DFT results

Task: estimate the MS-B86bl result for Sr2CaMgCu4Sb4 [C2/m].
Answer: computed energy band gap 0.00 eV